Calculated properties

SiC (space group F-43m), in compression along [100], other stresses relaxed | r²SCAN | length of the most stretched Si–C bond at 0% compressive strain 1.886 Å | length of the most stretched Si–C bond at 0.8% compressive strain 1.883 Å | length of the most stretched Si–C bond at 2% compressive strain 1.880 Å | length of the most stretched Si–C bond at 4% compressive strain 1.875 Å | length of the most stretched Si–C bond at 6% compressive strain 1.871 Å | length of the most stretched Si–C bond at 8% compressive strain 1.867 Å